Simulation summary

CoSrSb$_{2}$S$_{5}$ [No. 19] / r²SCAN / computed minimum direct band gap: 0.74 eV
SiN$_{2}$ [No. 205] / HSE06 / computed minimum direct band gap: 7.32 eV
FeBaN [No. 63] / HSE06 / computed minimum direct band gap: 0.29 eV
Ga$_{3}$BiO$_{6}$ [No. 57], spin-restricted / r2SCAN+U+rVV10 / computed minimum direct band gap: 3.79 eV